hydrogenated amorphous silicon carbide (SiC:H) with 42% H (modelled as Si40C44H60), reaction Si-H + HBr → Si-Br + H2 of one molecule with one Si-H bond, at one 1.49 Å bond picked for a low transition state, with the attacked Si bonded to 1 H and 3 C, and the leaving H to 1 Si / transition-state theory on r²SCAN+rVV10 (remark: not checked against measurements; the glass is a bond-switching model; no tunnelling or back reaction) / log10 of the prefactor in s⁻¹ (including the zero-point term, 25 °C) 13.0 / log10 of the rate constant in s⁻¹ (once the molecule is beside the bond, 400 °C) 8.4 / log10 of the rate per bond in s⁻¹ (in equilibrium with the gas at 1 bar, 400 °C) 0.9 / log10 of the prefactor in s⁻¹ (including the zero-point term, 400 °C) 13.1 / log10 of the rate constant in s⁻¹ (once the molecule is beside the bond, 900 °C) 10.5 / log10 of the rate per bond in s⁻¹ (in equilibrium with the gas at 1 bar, 900 °C) 3.2